Computed values

Formula & Space group & Case & Method & Remark & Result \\
\hline
tetragonal PbZnO2 & P4mm & - & DFT-LDA & doubtful: it includes the strain energy of another functional's geometry & E_f -1.23 eV per atom \\
tetragonal KAg2PS4 & I-42m & - & DFT (PBE) & - & orientationally averaged effective hole mass (harmonic average) 0.573 m₀ \\
tetragonal HfTi4N5 & I4/m & ε = -2.4% along [100], all other strain components zero & DFT (PBE) & - & mean NN distance 2.088 Å; shortest N–neighbor distance in the first coordination shell 2.056 Å; longest N–neighbour distance in the first coordination sphere 2.183 Å \\
orthorhombic Pb2Sn2N3F3 & Pmmm & - & DFT (PBE) & - & volume per atom 15.3 A^3/atom \\
hexagonal H4NF & P6_3mc & - & HSE06@PBE & - & calculated minimum direct band gap 8.219 eV \\
orthorhombic ZnSiN2 & Pna21 & -1.5% uniaxial strain along [010] & HSE06@PBE & - & calculated energy gap 4.75 eV \\
monoclinic Sn6Pb2SSe5Te2 & Pm & - & GLLB-SC & - & orientationally averaged effective hole mass (harmonic average) 0.780 m₀ \\
tetragonal HZO (HfZrO4) & P-4m2 & - & RPBE & - & calculated energy gap 4.39 eV \\